Simulation summary

## Zr grain-boundary diffusion in the Σ = 11 (113)[1-10] symmetric tilt GB of FCC Rh
r2SCAN meta-GGA results
remark: this method missed its lab check
energy of the substitutional Zr above the most stable state of Zr there: 0.00 eV
energy of the pair of substitutional Zr and a vacancy on Rh sites above the most stable state of Zr there: 0.78 eV